[PBEsol] (110) CaTiO3/CaZrO3 perovskite SL, 1:1 cation layers per repeat, no external stress (remark: not checked against measurements): energy relative to 0.5 perovskite CaTiO3 + 0.5 perovskite CaZrO3 = 78.8 meV per formula unit